r2SCAN gives LaO2Rb [R-3m, #166] an effective mass of conduction electrons within the a–b plane of 0.74 m0 and an effective electron mass in the c direction of 0.64 m0. r2SCAN gives strontium copper tungstate (Sr2CuWO6) [I4/m, #87] an effective mass of conduction electrons within the a–b plane of 1.6 m0. r2SCAN gives N6Na3Np2Ta [C2/m, #12] a conduction-band effective mass along b of 0.61 m0, an electron mass 6° off the a-axis of 1.4 m0 and an electron mass 6° off the ab-plane normal of 8.8 m0. r2SCAN predicts that Ba2CuO2F2 [I4/mmm] has an effective mass of conduction electrons within the a–b plane of 0.65 m0. r²SCAN+rVV10 predicts that Br5NpPu [P21/m, #11] has a conduction-band effective mass along b of 2.6 m0, an electron effective mass m* along a direction tilted 5° from the reciprocal axis a* of 23 m0 and an electron effective mass along a direction 5° from [001] of 47 m0. r2SCAN gives DyGdO4Rb2 [P-3m1, #164] an effective mass of conduction electrons within the a–b plane of 0.67 m0 and an effective electron mass in the c direction of 0.93 m0. r2SCAN predicts that Li3Rh2IrO6 [C2/m] has an electron effective mass at 3° from [101] of 1.6 m0, a conduction-band effective mass along b of 1.8 m0 and an electron effective mass at 2° from [10−1] of 2.2 m0. r2SCAN predicts that ordered Ba0.5Sr0.5H2 [P4/mmm, #123] has an effective mass of conduction electrons within the a–b plane of 0.46 m0 and an effective electron mass in the c direction of 0.92 m0. r2SCAN predicts that Nd2O5S2Zr2 [I4/mmm, #139] has an effective mass of conduction electrons within the a–b plane of 0.41 m0 and an effective electron mass in the c direction of 30 m0. r2SCAN gives GdYScSbO7 [Imma] an effective electron mass in the c direction of 0.56 m0, a me* along a of 0.62 m0 and a conduction-band effective mass along b of 0.65 m0. r²SCAN+rVV10 gives C15H12N2O2 [P21] a me* along a of 6.0 m0 and a conduction-band effective mass along b of 23 m0. r2SCAN predicts that K3NaO6Sn2 [C2/m, #12] has an electron mass 2° off the ab-plane normal of 0.47 m0 and an electron effective mass perpendicular to that direction of 0.35 m0. r2SCAN predicts that LiNaO6V2 [C2/c, #15] has an effective electron mass in the c direction of 2.0 m0, a conduction-band effective mass along b of 7.2 m0 and an electron effective mass perpendicular to the bc plane of 10 m0. r2SCAN gives BaCaGaF7 [P2/c] an electron effective mass along a direction 5° from [001] of 0.60 m0 and an electron effective mass perpendicular to that direction of 0.57 m0. r2SCAN predicts that AuF6Rh [R-3, #148] has an effective mass of conduction electrons within the a–b plane of 3.5 m0 and an effective electron mass in the c direction of 1.4 m0. r2SCAN predicts that sabinaite (C4Na4O16TiZr2) has a conduction-band effective mass along b of 1.4 m0 and a me* along a of 6.5 m0. r²SCAN+rVV10 gives C7H6N4Zn [C2/c] an electron effective mass m* along a direction tilted 18° from the reciprocal axis a* of 2.2 m0, a conduction-band effective mass along b of 2.5 m0 and an electron effective mass along a direction 18° from [001] of 3.4 m0. r²SCAN+rVV10 predicts that Ba5Sb4 [Cmce, #64] has an effective electron mass in the c direction of 1.1 m0, a conduction-band effective mass along b of 1.5 m0 and a me* along a of 9.6 m0. r2SCAN gives TlSr2YCu2O7 [P4/mmm] an effective mass of conduction electrons within the a–b plane of 0.72 m0. r2SCAN gives Cl5O6Si2Sm3 [C2/m, #12] a conduction-band effective mass along b of 0.68 m0, a me* along a of 4.6 m0 and a me* (⊥ ab) of 20 m0. r²SCAN+rVV10 predicts that Bi2InRb3S6 [C2/m, #12] has a me* along a of 0.23 m0, a conduction-band effective mass along b of 0.24 m0 and a me* (⊥ ab) of 5.2 m0. r2SCAN gives CaMoO6Sr2 [Pmmn, #59] a conduction-band effective mass along b of 0.98 m0, a me* along a of 1.4 m0 and an effective electron mass in the c direction of 2.0 m0. r2SCAN gives Cl2F5K3Zn2 [I4/mmm, #139] an effective mass of conduction electrons within the a–b plane of 0.52 m0 and an effective electron mass in the c direction of 0.46 m0. r2SCAN gives CaLi2O4Ti [I-42m, #121] an effective mass of conduction electrons within the a–b plane of 5.8 m0 and an effective electron mass in the c direction of 3.3 m0.